First-principles data

* C<sub>4</sub>H<sub>8</sub>N<sub>3</sub>O<sub>4</sub>As in #1, at 1 gigapascals: rVV10 (remark: doubtful) CBM effective mass 4.28 m_0
* NaBaZnSb in #216: r2SCAN meta-GGA CBM effective mass 0.21 m_0
* CsIH<sub>6</sub> in #166: MS1 CBM effective mass 0.44 m_0
* BeAs<sub>2</sub> in #15, +1.6% biaxial (001) strain at constant perpendicular cell length: r2SCAN meta-GGA CBM effective mass 0.17 m_0
* ordered ZnS<sub>0.6</sub>Se<sub>0.4</sub> in #160, -0.75% axial strain in the [0001] direction: r2SCAN meta-GGA CBM effective mass 0.17 m_0
* calcium carbide (CaC<sub>2</sub>) in #139, +3% isotropic strain within the (001) plane: optB88-vdW CBM effective mass 0.46 m_0
* ScAl<sub>3</sub>S<sub>4</sub>F<sub>4</sub> in #156: r2SCAN+rVV10 CBM effective mass 1.03 m_0
* Y<sub>3</sub>Sc<sub>2</sub>AlN<sub>6</sub> in #25: MVS CBM effective mass 0.28 m_0